{"compound": "thermal ALD of Rh on Rh(211) using Rh(acac)(cod) and H2", "system": "doses: 10 Pa for 2 s then 100 Pa for 10 s, with 5 s purges, acac: acetylacetonate, cod: 1,5-cyclooctadiene", "method": "a mean-field microkinetic model on rev-vdW-DF2 (worse than guessing on published processes)", "remark": "this model missed its lab check; every site acts as a step edge in the model; the precursor already loosens a ligand as it lands; the model has no sink for the precursor's carbon, so any that stays limits growth; no growth of Rh, with solid C favoured; that may be false, as this functional puts deposition too far uphill", "net Rh growth per cycle (100 °C) [atoms/nm²]": 0.00}